First-principles data

a-Zr₀.₉Ta₀.₁O₂.₀₅–silicon interface
functional: r2SCAN
remark: a learned potential made the glass; this method failed its lab check
dielectric film density: 5.495 g/cm³
insulator ε_∞: 4.392